First-principles data

* MgZn in P6<sub>3</sub>/mmc, under uniaxial strain of +1.2% in the [0001] direction: MACE-MPA-0 (machine-learned potential) strain energy 0.333 meV/atom, uniaxial stress (tension positive) 0.497 GPa
* zinc-blende InAs in F-43m, under biaxial strain of +1% in the (001) plane: PET-OMat-S (machine-learned potential) strain energy 1.222 meV/atom, mean in-plane stress (negative in compression) 0.676 GPa
* Pb<sub>3</sub>HfNb<sub>2</sub>O<sub>9</sub> in Cmmm, under biaxial strain of +1% in the (100) plane: PET-MAD-S 1.6 (machine-learned potential) strain energy 2.589 meV/atom, mean in-plane stress (negative in compression) 2.950 GPa
* SnS<sub>2</sub> in Fd-3m, ε = +1.6% along [111], all other strain components zero: PET-OMat-S+D3(BJ) (machine-learned potential) strain energy 1.694 meV/atom, uniaxial stress (tension positive) 1.510 GPa